DFT results

Calculations on lithium tetrafluoroborate (P1, no. 1) with PBE0 yield a computed least direct gap of 11.09 eV and a density of 1.85 g/cm³. In the lab, LiBF4 (P3121) shows a density of 1.967 g/cm³. Calculations on FeTi(BO3)2 (P-3) with r2SCAN+U yield a computed least direct gap of 2.07 eV.